Calculated properties

compound  space group  system  method  remark  result
amorphous HfO2 with 6.7 OH/nm²  -  reaction [C4H9S]* + Hf(MeCp)2Me2 → Me* + [C4H9S]Hf(MeCp)2Me (Hf(MeCp)2Me2 = dimethylbis(methylcyclopentadienyl)hafnium) at a full inhibitor layer of butanethiol (bound by BuSH + OH* → C4H9S* + H2O; 3.3 per nm²), 1.19 nm² of surface per supercell  rev-vdW-DF2//r2SCAN+rVV10  not checked against measurements; in the adsorbed product the ligand only bridges to the surface; one patch of a glass that a learned potential made  adsorbed-product state energy with respect to the isolated reactants 0.69 eV
Ta  Im-3m, cubic  Ru replacing Ta at the peak of the γ-surface path for a 1/2[1-11] displacement on (110)  r2SCAN meta-GGA  -  net atomic charge of Ru from Bader analysis, site nearest the fault plane -1.46 e; nearest-neighbor distance of Ru on the site nearest the fault plane 2.679 Å; Bader charge of Ru far from the fault -1.45 e; nearest-neighbor distance of Ru far from the fault 2.798 Å; V_rel (far from the fault) -5.5 Å3
gaseous B(OiPr)⁺  -  doublet, cation of: isopropoxoboron  ωB97X-D3(BJ)  -  B-O internuclear distance 1.210 Å
reaction Ti(N(CH3)2)Cl2* → Ti(N(CH3)2)Cl* + Cl* on Al-terminated γ-TiAl(110)  -  -  rev-vdW-DF2  -  d(Ti–Cl) at the transition state for the bond being cleaved 3.29 Å; imaginary frequency of the transition state (magnitude, rigid slab) 62 cm^-1; Bader charge on the adsorbate in the transition state (net) -1.32 e; zero-point energy contribution to the forward activation barrier -0.04 eV